At the LDA level, ZnCdSiGeAs₄ (I4̄, no. 82) shows a formation energy of -0.10 eV/atom. At the PBEsol level, Sb_Se (site 1 of 6) in a sheet of Mo₄WS₄Se₆ (1-in-12 replacement) shows a lattice parameter a of 3.222 Å, a unit-cell edge length b of 27.77 Å, a thickness excluding van der Waals radii of 3.867 Å, an average bond length at the dopant site (3 nearest neighbors) of 2.774 Å and a relative change in area per atom of -0.044 %. According to PET-MAD-S 1.6 (machine-learned potential), the (100) surface of Ba8Ca (I4/mmm) (12.8 Å film) has a specific surface energy of 0.35 J m⁻². According to SOGGA, FeCuMnGe₃ (Imma, no. 74) has an average DOS within approximately ±0.4 eV of the Fermi level of 0.681 states/eV per atom, a spin polarization around the Fermi energy of -2.60 % and a largest on-site spin moment of 1.926 μB. At the PBEsol level, Va_Zr⁰ in InAgZr₆ (Pm3̄, no. 200) (supercell size: 32 atoms, reference: pure elements) shows a defect formation energy of 2.54 eV. According to LAK, Mn_Fe⁰ in TaFeMn₂O₆ (R3, no. 146) (40-atom host supercell) has a calculated maximum bandgap in the neighbourhood of the Fermi energy of 0.397 eV and a calculated occupied-unoccupied gap of 0.397 eV. At the HSE06 level, Bi_Ge⁰ in Y₄GeBi₂Te (P2/m, no. 10) (supercell size: 32 atoms, reference: pure elements) (remark: doubtful: it includes the strain energy of another functional's geometry) shows a defect formation energy of -0.53 eV. According to r2SCAN+rVV10, a (110) slab of rock-salt PbPo (thickness t = 9.3 Å) has a VBM depth below vacuum of 4.70 eV.